Crystal & System & Method & Remark & Isotropic ⁶⁷Zn hyperfine coupling [MHz] & Principal ⁶⁷Zn hyperfine value (smallest in size) [MHz] & Principal ⁶⁷Zn hyperfine value (middle in size) [MHz] & Principal ⁶⁷Zn hyperfine value (largest in size) [MHz] \\
\hline
low-density amorphous InGaZnO$_4$ (4.75 g/cm³) & Zn atom (neighbours O at 1.89, 1.91, 1.96 and 2.16 Å; nearest metal In at 3.10 Å; 4.48 Å from the defect) at interstitial H (charge 0; as H on metal; nearest metals Zn at 1.7 Å, In at 2.6 Å, In at 2.8 Å, In at 3.0 Å and Ga at 3.2 Å) & HSE06 on r2SCAN geometries & a learned potential made the glass; the structure isn't a minimum in HSE06; the isotropic part lacks core polarization; this form is never the stable one in HSE06 & -0.5 & -1.1 & 1.2 & -1.6 \\